First-principles data

| compound | case | theory | remark | result |
|---|---|---|---|---|
| baddeleyite-type hafnia | aluminum–fluorine complex (Al$_{Hf}$–F$_{i}$), charge -1, spin 1/2, about C1 symmetry, nucleus: O with 3 Hf at 2.06 to 2.13 Å, 2.49 Å from the atom with the most spin | r2SCAN on HSE06 geometries | this charge is never the stable one | net spin on the atom (in its Voronoi cell) 0.041 electrons |
| N2 adsorbed on Al/Co-terminated CoAl(110) | - | rev-vdW-DF2 | this method missed its lab check on binding energies | harmonic free energy of adsorption at 10 Pa (200 °C) 0.19 eV; harmonic free energy of adsorption at 10 Pa (300 °C) 0.42 eV; harmonic free energy of adsorption at 10 Pa (400 °C) 0.64 eV |